* Sn3PtS6Te2 in Cm, neutral Te monovacancy (VTe) (next to 1 Pt and 2 Sn), supercell of 24 atoms: r²SCAN calculated widest gap near the Fermi level 0.263 eV, calculated gap between filled and empty levels 0.263 eV
* B1 TiC, Si incorporated on the C sublattice (SiC), 1 of 27 replaced: HSE06 substitution energy 3.49 eV
* La2Ag2SiSn in P3m1, neutral N at an interstitial site (N_i), supercell of 24 atoms: r²SCAN density of states within about 0.4 eV of the Fermi level 0.294 states/eV per atom
* ordered SnSe1.5Te0.5 in Pm, free-standing 2D crystal, 1 ML: r²SCAN+D3(BJ)-ATM+SOC (remark: doubtful) electron affinity 5.46 eV